Relaxed structures from a DFT study of interstitial Li at the C core of the 30° Shockley partial in SiC (F-43m)

They can include metastable forms and reference structures, such as a clean host or a free molecule. Learned potentials proposed many of the starting structures, and made any amorphous part.

The defect in the dipole's cell (C288LiSi288, charge +3), relaxed in r2SCAN:
577
Lattice="16.4965 -15.1155 0.7512 15.6266 15.1155 -0.6638 0 0 12.3218" pbc="T T T"
C 9.606 7.229 -0.271
Si 20.335 5.35 -0.162
C 20.32 7.224 -0.172
Si 11.403 7.85 -0.191
Si 22.089 7.853 -0.229
C 11.419 9.75 -0.175
Si 13.274 2.827 -0.086
Si 18.613 2.833 -0.068
C 13.221 4.711 -0.139
C 18.572 4.714 -0.117
Si 15.001 5.338 -0.119
C 14.983 7.224 -0.134
Si 16.762 7.849 -0.13
C 16.766 9.736 -0.11
Si 13.217 10.368 -0.115
Si 18.541 10.358 -0.13
C 18.56 12.244 -0.081
Si 11.674 0.303 0.046
Si 16.941 0.313 0.048
C 16.855 2.197 -0.044
C 13.262 12.264 -0.049
Si 15.065 12.896 -0.029
Si 15.269 -2.203 0.145
C 9.977 -0.366 0.115
C 15.18 -0.319 0.063
C 13.502 -2.834 0.172
Si 9.994 -2.255 0.226
Si 20.643 -2.198 0.196
C 22.52 -5.334 0.323
C 8.279 -3.008 0.335
C 24.324 -2.762 0.343
C 6.462 -5.399 0.448
Si 8.254 -4.831 0.355
Si 24.313 -4.697 0.391
Si 4.692 -2.244 0.531
Si 26.156 -2.21 0.616
C 4.718 -0.343 0.629
Si 3.032 0.321 0.726
C 31.677 -0.322 0.834
C 26.325 -0.303 0.861
Si 29.929 0.322 0.878
C 3.234 2.21 0.905
Si 5.051 2.834 0.961
Si 26.557 2.911 1.112
C 5.096 4.719 1.055
Si 24.767 0.516 1.192
C 26.549 4.768 1.159
Si 6.902 5.319 1.189
Si 8.706 7.865 1.243
C 7.36 -0.512 1.272
C 8.783 2.15 1.314
C 24.782 2.31 1.259
C 10.524 4.703 1.331
Si 22.993 5.384 1.291
C 22.986 7.248 1.297
Si 10.57 2.816 1.386
Si 21.259 2.859 1.415
C 15.902 4.71 1.431
C 21.236 4.731 1.372
Si 12.314 5.335 1.383
Si 17.673 5.34 1.421
C 12.302 7.227 1.364
C 17.654 7.222 1.407
Si 19.425 7.846 1.378
Si 14.09 7.851 1.403
C 14.102 9.743 1.425
C 19.423 9.725 1.394
Si 15.889 10.367 1.44
Si 9.013 0.29 1.543
C 14.18 2.195 1.479
C 19.518 2.205 1.48
Si 15.95 2.827 1.481
C 15.93 12.259 1.499
Si 17.716 12.892 1.487
C 12.521 -0.324 1.628
C 17.859 -0.317 1.602
C 23.209 -0.283 1.608
Si 14.281 0.312 1.593
Si 19.609 0.324 1.58
C 14.402 -12.9 1.681
Si 16.191 -12.268 1.662
C 16.232 -10.38 1.726
Si 18.02 -9.752 1.739
Si 16.223 -4.718 1.742
C 16.178 -2.832 1.696
Si 12.612 -2.208 1.711
Si 17.948 -2.204 1.695
Si 12.7 -9.728 1.771
C 12.692 -7.853 1.793
C 18.033 -7.862 1.765
Si 14.469 -7.227 1.763
Si 19.821 -7.238 1.802
C 14.448 -5.345 1.754
C 19.816 -5.343 1.787
Si 10.888 -4.734 1.816
Si 21.602 -4.717 1.836
C 10.85 -2.849 1.784
C 21.578 -2.814 1.778
Si 7.338 -2.369 1.782
Si 23.363 -2.188 1.822
C 23.414 -7.887 1.922
Si 9.136 -7.247 1.894
C 9.121 -5.377 1.907
C 25.216 -5.334 1.968
Si 5.564 -4.781 2
C 5.576 -2.909 2.02
Si 27.021 -4.735 2.103
Si 5.732 0.307 2.063
C 27.053 -2.827 2.169
Si 28.875 -2.219 2.246
C 2.19 -0.328 2.268
Si 0.441 0.317 2.315
C 28.992 -0.317 2.391
Si 27.277 0.364 2.461
C 5.981 2.161 2.494
C 27.379 2.239 2.632
Si 25.667 5.387 2.724
Si 7.817 2.751 2.777
Si 23.872 2.922 2.826
C 7.812 4.663 2.769
C 23.89 4.768 2.814
Si 9.608 5.321 2.844
C 9.606 7.228 2.81
Si 22.09 7.863 2.85
C 13.219 4.708 2.942
Si 20.335 5.353 2.919
C 14.985 7.225 2.947
C 20.321 7.23 2.908
Si 11.402 7.853 2.89
C 11.415 9.755 2.905
C 11.482 2.187 2.972
C 16.856 2.197 3.034
C 22.157 2.232 2.959
Si 13.269 2.822 2.997
Si 18.612 2.835 3.012
C 18.573 4.715 2.961
Si 15.001 5.337 2.962
Si 16.765 7.85 2.951
C 16.774 9.74 2.97
Si 13.214 10.37 2.965
Si 18.553 10.362 2.952
C 13.252 12.267 3.029
C 18.6 12.257 2.999
C 15.194 -0.32 3.137
C 20.521 -0.31 3.147
Si 11.587 0.31 3.141
Si 16.946 0.313 3.122
Si 22.237 0.368 3.091
Si 15.054 12.896 3.051
C 17.059 -12.905 3.192
Si 13.543 -12.253 3.24
Si 18.856 -12.274 3.205
C 13.511 -2.839 3.25
Si 15.274 -2.205 3.223
C 9.767 -0.334 3.235
C 13.568 -10.371 3.296
C 18.905 -10.385 3.28
Si 20.699 -9.762 3.338
Si 15.352 -9.744 3.275
C 15.356 -7.858 3.3
Si 11.804 -7.233 3.346
Si 17.138 -7.233 3.302
C 11.784 -5.356 3.341
C 17.123 -5.345 3.291
Si 13.554 -4.722 3.295
Si 18.904 -4.721 3.31
C 18.863 -2.83 3.259
Si 9.948 -2.223 3.318
Si 20.636 -2.202 3.281
C 10.031 -7.869 3.405
C 20.719 -7.867 3.357
Si 22.513 -7.247 3.435
C 22.518 -5.336 3.405
Si 8.209 -4.742 3.449
C 8.16 -2.801 3.443
C 24.317 -2.769 3.43
Li 7.526 -0.647 3.407
C 6.45 -5.377 3.529
Si 24.311 -4.703 3.476
Si 4.764 -2.256 3.615
Si 26.147 -2.21 3.702
C 4.972 -0.355 3.697
Si 3.145 0.304 3.797
C 26.297 -0.297 3.94
C 31.642 -0.322 3.912
Si 29.899 0.326 3.961
C 3.263 2.194 3.981
Si 5.07 2.815 4.044
C 5.103 4.708 4.13
Si 26.548 2.912 4.208
C 26.546 4.768 4.245
Si 6.905 5.317 4.269
Si 8.707 7.866 4.325
Si 24.752 0.519 4.365
C 8.764 2.143 4.43
C 24.772 2.313 4.353
C 10.521 4.7 4.415
Si 22.989 5.387 4.372
C 12.301 7.227 4.443
C 22.984 7.249 4.369
Si 10.567 2.812 4.478
Si 21.25 2.858 4.504
C 15.903 4.71 4.511
C 21.232 4.731 4.451
Si 12.314 5.334 4.465
Si 17.674 5.34 4.501
C 17.655 7.221 4.488
Si 19.426 7.846 4.46
Si 14.091 7.851 4.482
C 14.103 9.743 4.502
C 19.423 9.724 4.479
Si 15.89 10.368 4.519
C 14.183 2.195 4.557
C 19.509 2.204 4.558
Si 15.952 2.827 4.561
C 15.932 12.26 4.57
Si 17.719 12.893 4.559
Si 16.184 -12.267 4.743
C 12.53 -0.327 4.674
C 17.844 -0.319 4.679
C 23.183 -0.288 4.684
Si 14.287 0.311 4.652
Si 19.588 0.322 4.663
C 14.392 -12.899 4.762
C 16.228 -10.379 4.806
Si 18.016 -9.75 4.82
C 18.031 -7.861 4.845
Si 14.468 -7.229 4.846
C 14.446 -5.346 4.836
Si 16.221 -4.72 4.824
C 10.851 -2.856 4.839
C 16.174 -2.834 4.777
Si 12.613 -2.212 4.778
Si 17.941 -2.205 4.776
Si 12.698 -9.729 4.855
C 12.69 -7.854 4.876
Si 19.819 -7.238 4.884
C 9.122 -5.381 4.95
C 19.813 -5.344 4.868
Si 10.889 -4.739 4.882
Si 21.599 -4.718 4.919
C 21.571 -2.816 4.861
Si 23.354 -2.186 4.91
Si 9.012 0.318 4.899
C 23.415 -7.889 5.001
Si 9.135 -7.25 4.952
C 25.215 -5.334 5.05
Si 5.565 -4.782 5.099
Si 7.327 -2.346 5.146
Si 27.018 -4.728 5.187
C 5.569 -2.911 5.151
C 27.046 -2.817 5.254
Si 28.869 -2.215 5.328
C 2.201 -0.325 5.308
Si 0.446 0.317 5.366
Si 5.721 0.302 5.376
C 28.976 -0.314 5.478
Si 27.251 0.365 5.587
C 5.961 2.18 5.599
C 7.358 -0.494 5.658
C 27.373 2.24 5.72
Si 25.657 5.395 5.809
Si 7.799 2.772 5.88
Si 23.864 2.929 5.924
C 7.808 4.677 5.852
C 23.879 4.782 5.89
Si 9.606 5.324 5.927
C 9.607 7.23 5.891
Si 22.089 7.855 5.931
C 22.147 2.226 6.035
C 13.224 4.713 6.022
C 18.572 4.714 6.043
Si 15.004 5.339 6.043
Si 20.335 5.35 6.001
C 14.985 7.225 6.027
C 20.32 7.225 5.989
Si 16.764 7.85 6.032
Si 11.403 7.855 5.969
C 11.418 9.755 5.982
Si 13.217 10.371 6.043
Si 18.544 10.359 6.034
C 11.505 2.188 6.052
C 16.854 2.196 6.116
Si 13.278 2.829 6.077
Si 18.611 2.833 6.095
C 16.768 9.737 6.051
C 18.564 12.245 6.082
C 13.26 12.267 6.104
Si 15.064 12.897 6.127
C 15.178 -0.32 6.219
C 20.489 -0.309 6.212
Si 11.692 0.306 6.222
Si 16.937 0.312 6.204
Si 22.214 0.349 6.172
C 17.062 -12.905 6.264
Si 13.536 -12.255 6.324
Si 18.861 -12.275 6.281
C 13.501 -2.835 6.33
C 18.855 -2.833 6.338
Si 15.267 -2.205 6.303
C 10 -0.363 6.316
C 13.566 -10.373 6.378
C 18.906 -10.386 6.354
Si 20.702 -9.768 6.415
Si 15.35 -9.745 6.357
C 15.355 -7.86 6.38
C 20.72 -7.87 6.436
Si 11.799 -7.228 6.428
Si 17.136 -7.234 6.383
C 11.776 -5.35 6.421
C 17.121 -5.347 6.371
Si 13.549 -4.72 6.376
Si 18.9 -4.722 6.391
Si 9.998 -2.256 6.401
Si 20.624 -2.198 6.359
C 10.022 -7.852 6.485
Si 22.513 -7.248 6.515
C 22.517 -5.338 6.486
Si 8.255 -4.829 6.531
C 8.284 -3.006 6.538
C 24.316 -2.768 6.509
C 6.463 -5.397 6.61
Si 24.311 -4.698 6.557
Si 4.698 -2.24 6.707
Si 26.142 -2.183 6.797
C 4.736 -0.342 6.809
Si 3.046 0.32 6.894
C 31.672 -0.321 6.982
Si 29.922 0.324 7.034
C 26.282 -0.279 7.071
C 3.238 2.209 7.067
Si 5.057 2.824 7.133
C 5.098 4.714 7.218
Si 26.523 2.909 7.294
C 26.544 4.771 7.324
C 7.374 -0.504 7.416
C 24.748 2.352 7.422
Si 6.903 5.32 7.354
Si 8.707 7.868 7.406
C 8.788 2.144 7.483
C 10.525 4.702 7.493
C 21.234 4.731 7.534
Si 12.314 5.336 7.544
Si 22.989 5.394 7.454
C 12.302 7.228 7.523
C 22.984 7.255 7.455
Si 19.429 7.85 7.54
C 14.184 2.196 7.642
C 19.513 2.205 7.642
Si 10.57 2.813 7.552
Si 15.952 2.827 7.644
Si 21.258 2.854 7.583
C 15.904 4.711 7.592
Si 17.675 5.341 7.583
C 17.657 7.224 7.568
Si 14.091 7.852 7.563
C 14.102 9.744 7.583
C 19.429 9.73 7.556
Si 15.889 10.368 7.6
Si 17.715 12.893 7.648
C 23.086 -0.311 7.692
Si 19.59 0.321 7.74
Si 24.718 0.534 7.747
C 15.928 12.26 7.656
C 14.398 -12.9 7.838
Si 16.188 -12.269 7.822
C 12.538 -0.325 7.795
C 17.844 -0.319 7.762
Si 9.004 0.273 7.754
Si 14.291 0.312 7.757
C 16.23 -10.381 7.885
Si 18.018 -9.754 7.9
Si 12.694 -9.73 7.935
C 18.031 -7.864 7.925
Si 14.467 -7.228 7.925
C 14.446 -5.346 7.914
C 19.81 -5.348 7.947
Si 16.22 -4.719 7.903
C 10.861 -2.854 7.947
C 16.173 -2.834 7.856
C 21.556 -2.825 7.938
Si 12.617 -2.21 7.875
Si 17.94 -2.205 7.856
C 12.69 -7.854 7.954
Si 19.818 -7.241 7.963
Si 10.892 -4.736 7.978
Si 21.594 -4.719 7.998
Si 7.356 -2.306 8.008
Si 23.329 -2.171 7.966
C 23.414 -7.886 8.083
Si 9.137 -7.248 8.056
C 9.128 -5.383 8.07
C 25.218 -5.332 8.129
Si 5.573 -4.769 8.166
C 5.588 -2.895 8.193
Si 27.023 -4.73 8.264
C 27.061 -2.828 8.329
Si 5.795 0.276 8.269
Si 28.883 -2.217 8.405
C 2.187 -0.327 8.423
C 29.025 -0.319 8.549
Si 0.441 0.317 8.47
Si 27.303 0.336 8.635
C 5.989 2.152 8.661
C 27.379 2.231 8.792
Si 7.815 2.747 8.943
C 7.812 4.663 8.929
Si 25.663 5.393 8.889
Si 23.885 2.958 8.993
C 23.878 4.803 8.978
Si 9.606 5.319 9.005
C 9.607 7.227 8.971
Si 11.402 7.852 9.049
Si 22.092 7.866 9.012
C 11.485 2.183 9.133
C 22.165 2.228 9.119
C 13.219 4.708 9.102
C 18.574 4.716 9.124
Si 15.001 5.337 9.123
Si 20.338 5.354 9.081
C 14.985 7.225 9.107
C 20.323 7.231 9.07
Si 16.766 7.852 9.112
C 16.774 9.741 9.131
C 11.418 9.751 9.064
Si 13.215 10.369 9.125
Si 18.554 10.366 9.113
Si 22.219 0.34 9.236
C 16.859 2.198 9.198
Si 13.268 2.821 9.158
Si 18.615 2.835 9.175
C 13.257 12.264 9.189
C 18.596 12.258 9.16
Si 15.056 12.896 9.21
C 17.059 -12.904 9.35
C 15.2 -0.32 9.304
C 20.493 -0.311 9.307
Si 11.592 0.305 9.304
Si 16.95 0.314 9.289
Si 13.535 -12.257 9.4
Si 18.856 -12.273 9.365
C 18.905 -10.384 9.44
Si 15.35 -9.745 9.436
C 13.516 -2.84 9.413
C 18.856 -2.832 9.42
Si 15.277 -2.205 9.386
Si 20.627 -2.2 9.44
C 9.793 -0.345 9.388
C 13.568 -10.372 9.457
Si 20.7 -9.762 9.498
C 15.355 -7.859 9.46
C 20.72 -7.865 9.517
Si 11.806 -7.232 9.508
Si 17.137 -7.233 9.462
C 11.789 -5.357 9.502
C 17.121 -5.346 9.452
Si 13.557 -4.722 9.457
Si 18.901 -4.721 9.47
Si 9.949 -2.221 9.478
C 10.034 -7.865 9.567
Si 22.515 -7.243 9.595
C 22.521 -5.331 9.564
Si 8.218 -4.74 9.611
Si 24.315 -4.687 9.632
C 8.181 -2.818 9.611
C 24.33 -2.748 9.58
C 6.456 -5.376 9.691
Si 4.762 -2.246 9.776
Si 26.179 -2.193 9.871
C 4.946 -0.352 9.864
Si 3.141 0.304 9.956
C 31.656 -0.323 10.071
Si 29.919 0.322 10.12
Si 24.784 0.532 10.132
C 3.259 2.197 10.14
C 26.425 -0.316 10.17
Si 5.07 2.812 10.201
C 5.103 4.708 10.29
Si 26.547 2.915 10.369
C 26.554 4.776 10.405
Si 6.904 5.318 10.427
C 24.789 2.346 10.506
Si 22.991 5.395 10.535
C 22.985 7.255 10.536
Si 8.706 7.867 10.483
C 8.75 2.125 10.579
Si 10.553 2.797 10.636
C 10.517 4.692 10.575
C 21.236 4.732 10.614
Si 12.31 5.33 10.625
C 12.299 7.223 10.604
C 17.655 7.223 10.649
Si 14.089 7.849 10.643
Si 19.427 7.849 10.62
C 19.425 9.727 10.64
C 14.184 2.195 10.719
C 19.518 2.206 10.724
Si 15.952 2.827 10.723
Si 21.262 2.857 10.656
C 15.903 4.711 10.672
Si 17.674 5.341 10.662
C 14.101 9.742 10.664
Si 15.888 10.367 10.679
C 15.928 12.259 10.733
Si 17.715 12.893 10.718
C 12.536 -0.328 10.837
C 23.217 -0.27 10.808
Si 14.289 0.311 10.816
Si 19.599 0.324 10.826
C 14.398 -12.899 10.918
Si 16.185 -12.266 10.901
C 16.177 -2.832 10.941
Si 12.615 -2.212 10.939
Si 17.945 -2.204 10.94
C 17.852 -0.318 10.852
C 16.23 -10.378 10.966
Si 12.7 -9.726 11.015
Si 18.017 -9.749 10.979
C 12.694 -7.85 11.038
C 18.032 -7.859 11.006
Si 14.47 -7.226 11.007
Si 19.82 -7.235 11.043
C 14.448 -5.344 10.999
C 19.816 -5.34 11.027
Si 10.893 -4.739 11.043
Si 16.223 -4.718 10.986
C 10.859 -2.858 10.998
C 21.578 -2.81 11.016
Si 23.364 -2.156 11.048
Si 8.93 0.265 10.984
Si 9.138 -7.25 11.114
C 9.128 -5.387 11.11
Si 21.603 -4.711 11.076
C 23.415 -7.887 11.161
C 25.217 -5.331 11.207
Si 7.332 -2.299 11.248
Si 5.569 -4.774 11.256
Si 27.024 -4.738 11.346
C 5.575 -2.905 11.302
C 27.064 -2.84 11.417
Si 28.884 -2.216 11.492
C 2.192 -0.325 11.469
Si 0.444 0.317 11.529
Si 5.717 0.293 11.511
C 29.025 -0.318 11.65
Si 27.302 0.345 11.698
C 7.337 -0.492 11.846
C 5.954 2.178 11.759
C 27.392 2.231 11.873
Si 7.793 2.765 12.026
Si 23.893 2.928 12.043
C 7.806 4.673 12.01
Si 25.664 5.398 11.965
C 23.888 4.78 12.057
Si 9.604 5.322 12.085
C 11.499 2.185 12.211
C 22.17 2.238 12.198
Si 22.261 0.371 12.292
C 17.061 -12.904 12.426
Si 18.859 -12.273 12.438
C 20.537 -0.306 12.388
Si 13.545 -12.256 12.481
C 13.572 -10.372 12.538
C 18.906 -10.384 12.515
Si 15.353 -9.743 12.517
C 15.358 -7.858 12.542
Si 17.14 -7.232 12.543
C 17.126 -5.344 12.533
Si 13.551 -4.718 12.538
C 18.868 -2.827 12.501
Si 20.701 -9.764 12.572
C 20.721 -7.867 12.596
C 10.025 -7.85 12.648
Si 11.802 -7.226 12.588
C 11.777 -5.347 12.584
Si 18.906 -4.718 12.551
Si 22.514 -7.246 12.674
